Simulation summary

When ZrSnS2Te2 (P3m1) is calculated with HSE12s, the calculated band gap is 0.0 eV.

We ran DFT (r2SCAN) on Sr3CaLi2 (P4/mmm) and found that its D_calc is 2.059 g/cc, its avg. NN distance rNN is 3.752 angstrom, its a-axis lattice constant is 4.219 angstrom, its c-axis length is 14.35 angstrom and its mean bond length between the Li site and its 8 nearest neighbours is 3.687 angstrom.

We ran DFT-PBEsol on Sr2Ta2O7 (Cmcm) (remark: without LO-TO splitting) and found that its highest Γ-point phonon frequency is 865 cm⁻¹.

When GeSi2 (I-4m2) is calculated with DFT-PBEsol, the G_Hill is 58.93 GPa, the Hill-averaged Young's modulus is 143.8 GPa, the elastic stiffness coefficient c11 is 171.9 GPa, the elastic stiffness coefficient c12 is 28.87 GPa and the elastic stiffness coefficient c13 is 55.91 GPa.